1. a free-standing (-111) film of 6 cation layers cut from monoclinic (P21/c) Hf0.5Zr0.5O2, Hf and Zr in alternate planes, bare, doped with 1 Mg for Hf and 1 O vacancy per 44 Å² cell, dopants in the outermost cation layer: r²SCAN+rVV10 (remark: not checked against measurements) solution energy (taking up rock-salt MgO and giving off monoclinic HfO2) 0.323 eV per Mg, change on doping in the vacuum-level step (face near the dopants minus far face) -0.25 eV
2. unsupported 6-cation-layer ZrO2 (-111) slab cleaved from the monoclinic P21/c phase, bare, doped with 1 Mg for Zr and 1 O vacancy per 44 Å² cell, dopants in the middle layers: r²SCAN on r²SCAN+rVV10 geometries (remark: not checked against measurements) solution energy (taking up rock-salt MgO and giving off monoclinic ZrO2) 1.976 eV per Mg, magnitude of the change on doping in the vacuum-level step 0.14 eV